Crystal  Space group  Case  Theory  Remark  Result
ZnHgMg<sub>2</sub>Te<sub>4</sub> (11-20)  P3m1  t<sub>film</sub> = 4.5 Å  PET-MAD-S 1.6 (machine-learned potential)  -  surface energy σ 0.25 J m-2
GaAgCa<sub>2</sub>N (001)  P2<sub>1</sub>/m  t<sub>film</sub> = 7.4 Å  HSE12s  -  calculated band gap 0.00 eV
ScTiPd2  P4/mmm  neutral Ti vacancy, 32-atom cell  HISS  -  DOS within ~0.4 eV of E<sub>F</sub> 0.612 states/eV per atom
ZnMg<sub>3</sub>O<sub>4</sub> (100)  P4/nmm  t<sub>film</sub> = 4.5 Å  SevenNet-l3i5 (machine-learned potential)  -  surface energy σ 1.99 J m-2
NbVO5  P21/m  -  N12  doubtful: it includes the strain energy of another functional's geometry  E<sub>form</sub> -2.39 eV per atom
MgAc2O4  I4/mmm  (100) surface, 5.9 Å film  DFT-PBEsol  -  surface energy σ 1.31 J m-2
In7GaSe6S2  P1  neutral Ga interstitial, 32-atom cell, from the pure elements  r2SCAN+D3(BJ)  doubtful  formation enthalpy 1.70 eV
Al<sub>4</sub>CoRhRu<sub>2</sub> (11-20)  R3m  t<sub>film</sub> = 4.2 Å  WC  -  total magnetic moment per atom 0.27 μB/atom
La2PTe  R3m  neutral Te interstitial, 28-atom cell  r2SCAN+rVV10  -  DOS within ~0.4 eV of E<sub>F</sub> 0.419 states/eV per atom
AlB2-type yttrium diboride  P6/mmm  vanadium substitutional on Y, substituted fraction x = 1/8  SG4  -  DOS within ~0.4 eV of E<sub>F</sub> 0.330 states/eV per atom
Al<sub>2</sub>TaTi<sub>3</sub>C<sub>2</sub> (11-20)  P3m1  t<sub>film</sub> = 4.6 Å  hybrid DFT (HSE06)  -  vacuum work function 3.79 eV
TiRh3  Pm-3m  -  hybrid DFT (HSE06)  -  DOS within ~0.4 eV of E<sub>F</sub> 0.580 states/eV per atom